{"compound": "La2H4BrCl", "space_group": "P2/m", "method": "r²SCANh", "remark": "doubtful: it includes the strain energy of another functional's geometry", "energy of mixing from LaH2Br and LaH2Cl in the R-3m structure [meV/atom]": 0.394}